Simulation summary

When CH3-covered Ir(100) (slab cell with a surface area of 1.19 nm²) is calculated with optB88-vdW//rev-vdW-DF2 (remark: at best metastable in rev-vdW-DF2; a forced packing, past saturation; lies above a mixture of thinner and denser layers in rev-vdW-DF2), the mean energy of adsorption per adsorbed species at 12.6 nm⁻² (more negative = stronger binding, zero = unbound) is -1.39 eV.

We ran optB86b-vdW on a bilayer of MoSiGeN4 (N-Si-N-Mo-N-Ge-N from the bottom) on WSi2N4 in AbBcBbA AbBcBbA stacking (stacking order: bottom → top, anions: uppercase, in-plane lattices: strained to match) (remark: not checked against measurements) and found that its relative stacking energy (reference: AbBcBbA BcCaCcB) is 61.65 meV per unit cell, its interlayer distance between facing atomic planes is 3.478 Å and its Δφ (electrostatic potential in vacuum, above minus below) is -567.4 mV.

We ran PBEsol on HSE06 geometries on a nearest-neighbor C_O–Sc_Hf pair in monoclinic hafnia (No. 14) (spin-1 defect with charge +1, at the oxygen site surrounded by 3 hafnium atoms at an average of 2.08 Å, symmetry close to C1) (remark: such values missed their lab check; the ground state is unsure; not corrected for spin contamination; values under 150 MHz may be the supercell's) and found that its spin-spin contribution to the zero-field splitting D is 13130 MHz and its magnitude of the zero-field splitting parameter E (spin-spin contribution only) is 132 MHz.

When a Zn atom (with a share of the trapped electrons; neighbours O at 2.00, 2.02 and 2.07 Å; nearest metal In at 2.60 Å; 4.19 Å from the defect) at interstitial H (charge -1; as a hydroxyl; nearest metals Zn at 2.4 Å, In at 2.6 Å, Ga at 2.6 Å, In at 2.7 Å and In at 2.9 Å) in a-In–Ga–Zn–O with cation ratio In:Ga:Zn = 3:1:1 is calculated with HSE06 ΔSCF on r2SCAN geometries (remark: not checked against measurements; a learned potential made the glass; metals trap two of the electrons, and in HSE06 such forms are almost never as stable as charge +1; includes a lasting rearrangement of the glass; without the cell's charged background, about 0.2 eV higher per unit of positive charge), the Zn 2p BE shift vs. mean Zn BE of the defect-free film is 0.15 eV.

We ran GGA-PBEsol on C on B's site next to Mg on B's site in h-BN (P63/mmc) (at the measured lattice, charge 0, C1 symmetry, local vibrational mode: the only one, mainly a stretch of N-C) (remark: may lie within the host's longitudinal optical band) and found that its harm. freq. is 1584 cm⁻¹.

We ran GGA-PBEsol on the band of the In-O stretch of OH bonded to Ga and In (mixed with the Ga-O stretch of OH bonded to Ga and In; one mode per cell) at the reacting site before the step O-H* + O-AlMe2* → (O)2AlMe* + CH4 (earlier: AlMe3 monomer binds at O-H and loses Me as CH4) on a-InGaZnO4 (6.9 OH/nm²) (1.2 nm² per periodic cell) (remark: not checked against measurements; one small patch, and a learned potential made the glass; less sure, as it couples to atoms that were held) and found that its infrared intensity per cell for polarization perpendicular to the surface is 1.9 km/mol.

When the F-43m AlAs host with oxygen incorporated at 3.12% of the arsenic lattice positions (6.8×10²⁰ cm⁻³) (periodic doping, neutral charge state, lattice vectors held at pristine r2SCAN values, 3m symmetry at the dopant, SOC off) is calculated with r²SCAN (remark: not checked against measurements; one dopant per cell can't show mixed charge states), the host-band free-carrier density normalised to the dopant density is 0.00.

We ran r2SCAN on r2SCAN+rVV10 geometries on a surface Ru atom (bonded to 9 Ru, and to 2 C of the adsorbate; 0.1 Å above the adsorbate-free surface's top heavy atom) beside intact adsorbed Ru(acac)3 on pristine ruthenium (0001) substrate (at a coverage of 0.63/nm²) (remark: partly dissociated, with a bond stretched by over 18%) and found that its Bader charge on Ru in the ground state is 0.08 e and its Bader charge on core-ionised Ru, counting the hole's positive charge is -0.22 e.

When the gas-phase ion-pair formation e⁻ + ScCl2(OSiMe3) → ScCl2⁺ + OSiMe3⁻ + e⁻ is calculated with PBE0-D3(BJ)//ωB97X-D3(BJ) (remark: not checked against measurements), the 0 K thermochemical threshold energy is 10.04 eV.

We ran r2SCAN+rVV10 + harmonic transition-state theory on rescaled r2SCAN geometries and vibrations on migration of the B interstitial in TiAlN2 (No. 141) (in-plane (001) diffusion, fastest direction, B kicking out N, 1 bar B2H6 / 1 bar H2, dilute-solution limit without compound formation) (remark: not checked against measurements) and found that its base-10 logarithm of the permeability in atoms per meter per second at 100 °C is -59.4, its base-10 logarithm of the permeability in atoms per meter per second at 400 °C is -20.9 and its base-10 logarithm of the permeability in atoms per meter per second at 800 °C is -2.8.

We ran HSE06-D3(BJ)//r2SCAN+rVV10 on the etch step *Ga + *NH2 + HF(g) → *Ga-F + NH3(g) (HF turning NH2 into NH3; once the site has reacted with 1 HF) on NH2- and H-covered (10-10) face of GaN (one NH2 on each topmost gallium, one H on each topmost nitrogen) (A_cell = 0.99 nm²) (remark: not checked against measurements; a barrierless path may exist; a higher saddle may lie on the way; a lower path may exist; the saddle covers only a later part of the step; the saddle covers only part of the step; the saddle may be that of another motion) and found that its ΔE‡_rev (adsorbed products → TS) is 1.27 eV.

We ran r²SCAN on a nearest-neighbor Au_Si–Fe_i pair in diamond cubic silicon (No. 227) (most stable configuration of each charge state) (remark: the spin is unsure) and found that its relaxation volume ΔV_rel of the -1 charge state, Fermi energy at the valence band edge is 6.4 Å³, its relaxation volume for q = -1, E_F at the CBM is 9.3 Å³, its min. slope of formation energy vs. (001) biaxial tensile strain across orientational variants of the defect, q = -1, E_F = VBM is -55 meV/%, its maximum dE_f/dε over defect orientations for biaxial tensile strain in the (001) plane, q = -1, E_F at the VBM is -39 meV/%, its dE_f/dε for uniaxial stress ∥ [110] (ε > 0 in tension, q = -1, E_F = E_VBM, min. over orientations) is -35 meV/% and its formation energy change per unit tensile strain under [110] uniaxial stress, highest value over orientations, q = -1, E_F at the valence band maximum is -2 meV/%.

When a nearest-neighbor Ti_Al–Zr_Al pair in wurtzite aluminum nitride (No. 186) (charge -1, spin 1/2, about Cs symmetry, nucleus: Al with 4 N at 1.87 to 1.88 Å, 2.83 Å from the atom with the most spin, mean of 2 alike) is calculated with HSE06 (remark: the ground state is unsure; the isotropic part lacks core polarization), the ²⁷Al principal hyperfine constant A_ii (smallest in magnitude) is 7.70 MHz, the intermediate-magnitude principal value of the ²⁷Al hyperfine tensor is 7.91 MHz and the largest-magnitude principal component of A(²⁷Al) is 11.7 MHz.

When an ordered monolayer of the sulfonic acid C8H18O3S (R-SO3H → RSO3* + ½ H2, R = octyl) on pristine (111) facet of Pt (molecules packed at 4.28 per nm², 2 to a cell) is calculated with rev-vdW-DF2 (remark: includes a rearrangement of the surface), the number of gauche defects in the chains is 0 per cell, the average number of molecule–surface bonds is 2.5 per molecule and the mean d(O_mol–Pt_surf) is 2.23 Å.

We ran RPBE+D4 on substitutional Mo on a Si site at the tetragonal MoSi2(110)/bilayer-graphene coincidence interface (0.71 nm² of interface per antisite defect, lattices rotated 13.9° and matched at 4:13 surface cells, imposed graphene strains 2.1% and 1.8%) (remark: the same calculation in r2SCAN missed its lab check; an idealized interface, with no sites tried inside the graphene; its dispersion energy is unsure; its electronic state is unsure) and found that its Rice-Wang change in the work of separation per antisite atom (negative if embrittling) (antisite atom on the graphene fracture surface) is 6.81 eV.

We ran HISS on N_O point defect close to the interface of amorphous Al2O3 on amorphous InGaZn4O7 (1.0 Å into the amorphous InGaZn4O7 from interface 1, at a site bonded to 1 Al + 2 Ga + 1 Zn, Fermi level at the VBM of amorphous InGaZn4O7, against N2 molecules and O2 molecules) (remark: one site in one model; a nearby site is lower; a lower state of another sort isn't counted; includes a wider rearrangement of the stack; not converged with the cell's size; an unsure charge correction; not checked against measurements) and found that its formation energy (q = +5) is -3.23 eV.

We ran r²SCAN on P on Te's site next to a vacancy of Te in zinc-blende CdTe (F-43m) (charge +1) and found that its Bader partial charge q on one cadmium atom lying 5.7 Å from the defect center is 0.57 e, its average partial charge from Bader analysis of 2 tellurium atoms 6.0 Å away from the defect center is -0.60 e, its average partial charge from Bader analysis of 2 tellurium atoms 6.1 Å away from the defect center is -0.60 e, its average partial charge from Bader analysis of 4 tellurium atoms 6.2 Å away from the defect center is -0.59 e, its Bader partial charge q on one tellurium atom lying 6.9 Å from the defect center is -0.59 e and its Bader partial charge q on one tellurium atom lying 7.0 Å from the defect center is -0.59 e.

When perovskite BaTiO3:Ca,Hf (2 Ca_Ba + 2 Hf_Ti per 8 f.u.) (monoclinic Cm, one special quasirandom structure, stress-free, pseudocubic axes a ≤ b ≤ c) is calculated with GGA-PBEsol (remark: the same calculation in PBEsol on the r2SCAN+rVV10 structure missed its lab check; its symmetry isn't settled), the aa component of the electronic dielectric tensor is 5.52, the b-axis optical permittivity is 5.52 and the optical dielectric constant along the c axis is 5.12.

When the aqueous cleavage of the Mo-N bond of MoO2(OH)-NHMoO2OH (a cluster model of the oxidised surface of a nitride of Mo) by H2O2 (keeping its O-O bond) (3 further explicit waters, etchant at 1 mol/L, a path on which the metal first binds the new group) is calculated with PBE0-D3(BJ)/SMD//B3LYP-D4 (remark: this method missed its lab check; the metal has fewer neighbors than in many solids, so may react far more easily than its film; the metal may hold too few waters; ωB97M-V's barriers on metals are below measured ones; forms with a further bridge, which can be much lower, were left out), the Gibbs free energy barrier at 25 °C (largest rise from the reactants or any preceding minimum) is 8.4 kJ mol⁻¹ and the log₁₀(k_TST/s⁻¹) per bond (25 °C, [etchant] = 1 M) is 11.3.

When Ge(110) with a full H monolayer, one per outermost Ge, plus 0.7 adsorbed O per nm² (1.36 nm² slab cell) is calculated with r2SCAN+rVV10 (remark: from a provisional projection), the mean ICOHP of the O–Ge bonds of added O with 1 Ge and 1 H neighbors is -6.95 eV, the mean oxygen–germanium bond order ICOBI for newly added oxygen bonded to 1 germanium and 1 hydrogen is 0.80, the mean oxygen–hydrogen ICOHP for newly added oxygen bonded to 1 germanium and 1 hydrogen is -9.34 eV and the mean ICOBI(O–H) bond order, added O bonded to 1 Ge and 1 H is 0.82.

When interstitial H in amorphous In-Sn-Zn-O with an In:Sn:Zn atomic ratio of 3:1:2 (sample #3 (145 atoms), Fermi level at the CBM, relative to ½H2) is calculated with r²SCAN (remark: a learned potential made the glass; the activation energy is too high, to judge by measurements on In-Ga-Zn oxides), the E_f + E_m (lowest formation energy, long-range migration barrier), q = +1 is -0.28 eV.

We ran harmonic transition-state theory on r2SCAN+rVV10//rev-vdW-DF2 on SiH2I2* dissociation to SiHI2* + H* on the Co/Si termination of CoSi(100), Cp-precovered at 1.9 nm⁻² (slab cell with a surface area of 1.56 nm²) (remark: the same calculation in rev-vdW-DF2 missed its lab check on clean surfaces' barriers; it may split as it lands; the slab's lower magnetic state isn't used) and found that its log₁₀ of the forward rate constant k_f (s⁻¹) at 200 °C is 9.1, its log₁₀ of the forward rate constant k_f (s⁻¹) at 300 °C is 9.9 and its log₁₀ of the forward rate constant k_f (s⁻¹) at 400 °C is 10.4.

We ran r2SCAN-D4/SMD//B3LYP-D4 on Sn–O bond cleavage in Sn(CH3)(OH)2-OSn(OH)2CH3 (tin-oxo photoresist cluster model) by HF in aqueous solution (3 additional explicit H₂O, etchant at 1 mol L⁻¹, path starting with binding of the new group at the metal center) (remark: this method missed its lab check; includes the metal's uptake of water; the metal may hold too few waters; forms with a further bridge, which can be much lower, were left out) and found that its ΔG_RC relative to isolated reactants (T = 25 °C) is -28.1 kJ mol⁻¹, its Gibbs free energy of the first transition state (Sn-F bond formation) relative to the separated reactants at 25 °C is -11.4 kJ mol⁻¹, its free energy at 25 °C of the intermediate with the bond unbroken and a new non-aqua ligand on the metal centre, relative to the isolated reactants is -57.2 kJ mol⁻¹, its ΔG of TS2 vs. separated reactants (Sn–O cleavage, 25 °C) is -32.0 kJ mol⁻¹ and its ΔG(separated reactants → product complex) at 25 °C is -41.2 kJ mol⁻¹.

We ran optB88-vdW//rev-vdW-DF2 on the formation of RhCl(CO)* and CO* from RhCl(CO)2* on rhodium (111) precovered with C2H5 at an areal density of 5.0 × 10¹⁴ cm⁻² (slab cell with a surface area of 1.01 nm²) (remark: the same calculation in rev-vdW-DF2 missed its lab check on clean surfaces' barriers; the layer rearranges into a higher form than its reference, and a lower one may exist; the saddle has no imaginary mode on a rigid slab) and found that its activation barrier relative to the adsorbed reactant is 0.07 eV.

When a nearest-neighbor C_O–C_O pair in baddeleyite (zirconium dioxide) (charge -1, spin 1/2, on the O site with 4 Zr at a mean 2.21 Å and the O site with 3 Zr at a mean 2.09 Å, about C1 symmetry, nucleus: Zr with 6 O at 2.03 to 2.51 Å and 1 C at 2.26 Å, 2.26 Å from the atom with the most spin) is calculated with PBEsol on HSE06 geometries (remark: hardly checked against measurements for such a metal; this charge is never the stable one; much of the isotropic part may be the PAW potential's error; the isotropic part is numerically unsure by about 3 MHz; the orbital term is left out, and may be large; the isotropic part lacks core polarization), the isotropic component of the ⁹¹Zr hyperfine tensor is 20.6 MHz.

When the reaction Hf(N(CH3)2)4(NH3)* → Hf(N(CH3)2)4(NH2)* + H* on Hf/N-terminated HfN(100) is calculated with harmonic transition-state theory on rev-vdW-DF2 (remark: this method missed its lab check on barriers; further bonds break past the saddle), the log₁₀ of the forward rate constant k_f (s⁻¹) at 200 °C is -1.3, the log₁₀ of the forward rate constant k_f (s⁻¹) at 300 °C is 1.2, the log₁₀ of the forward rate constant k_f (s⁻¹) at 400 °C is 2.9 and the log10(k_rev/s⁻¹) at 300 °C, per site at unit coverages is -16.4.

When the reaction AlCl3* → AlCl2* + Cl* on Al/Ni-terminated NiAl(110) precovered with 3.0 Me-amd per nm² (1.64 nm² cell, Me-amd: N,N'-dimethylacetamidinate) is calculated with harmonic transition-state theory on rev-vdW-DF2 (remark: this method missed its lab check on clean surfaces' barriers; any barrier to entering the layer is left out; may be too fast, as any rise to the separated fragments isn't counted), the log10(reaction probability per collision from the gas) at 300 °C, site blocking by the layer ignored is 0.0.

When a Zr atom (bonded to 4 O at 1.96 to 2.12 Å; 2.0 Å from the defect's centre; 0.7 Å into the amorphous ZrO2 from the interface) at an O vacancy (charge 0; 1.1 Å into the amorphous Al2O3 from the interface) in a stack of a-ZrO2/a-Al2O3 stack is calculated with PBEsol ΔSCF on HSE06 geometries (remark: atoms' shifts narrowly missed their lab check; one small model of the interface), the zirconium 3d binding energy minus its average over the interior of the amorphous ZrO2 lacking the defect is -0.73 eV, the Zr 3d binding energy shift due to initial-state effects, relative to the line averaged over the interior of the amorphous ZrO2 before the defect is introduced is -0.57 eV and the final-state contribution to the Zr 3d core-level shift relative to the mean line inside defect-free amorphous ZrO2 is -0.16 eV.

We ran r²SCAN on nitrogen trapped by the tungsten vacancy in tungsten disilicide (No. 139) (nearest neighbors of N: 4 Si) and found that its lowest of the three local vibrational mode energies of N (host atoms fixed) is 56 meV, its intermediate ħω of the three localized N modes in a rigid host lattice is 60 meV and its ħω_max of the three N modes (fixed host) is 86 meV.

When As on Ge's site next to N on O's site in rutile GeO2 (P42/mnm) (charge +1, spin 1/2, about Cs symmetry, nucleus: O with 3 Ge at 1.87 to 1.91 Å, 2.69 Å from the atom with the most spin, mean of 2 alike) is calculated with HSE06, the isotropic ¹⁷O hyperfine constant A_iso is -5.28 MHz, the ¹⁷O anisotropic HFCC A_aniso (A∥ = A_iso + 2A_aniso) is -3.46 MHz, the ¹⁷O C_Q is 7.92 MHz, the η is 0.11, the spin density integrated over the atom's Voronoi cell is 0.018 electrons and the N_s↑ − N_s↓ in the atom's PAW sphere is 0.001 electrons.

When an isolated slab with 6 metal-atom layers built from bulk P42/nmc Hf0.5Zr0.5O2 in the (101) orientation (indexing cell 3.6 × 3.6 × 5.2 Å, Hf–Zr alternating-plane order, bare faces, 1 Mg-for-Hf and 1 O vacancy per 45 Å² cell, dopants in the second cation layer from the surface) is calculated with LDA on r2SCAN+rVV10 geometries (remark: not checked against measurements; the doped film is only metastable), the energy of solution of Mg from B1 MgO, releasing monoclinic HfO2 is 0.210 eV per Mg and the vacuum-level step change ΔΔE_vac (doped minus undoped, dopant side minus opposite side) is -0.92 eV.

When Ge on Ga's site next to interstitial O in beta-Ga2O3 (C2/m) (charge 0, spin 1/2, on the Ga site with 4 O at a mean 1.84 Å, about C1 symmetry, nucleus: O with 1 Ge at 1.80 Å and 2 Ga at 1.92 to 1.94 Å, 2.47 Å from the atom with the most spin) is calculated with HSE06 (remark: this charge is never the stable one), the principal component of A(¹⁷O) with the smallest absolute value is -4.56 MHz, the principal component of A(¹⁷O) with the second-largest magnitude is -4.65 MHz, the ¹⁷O HFC principal value A_ii (greatest in magnitude) is -20.2 MHz and the core spin-polarisation contribution to A_iso(¹⁷O) is 3.81 MHz.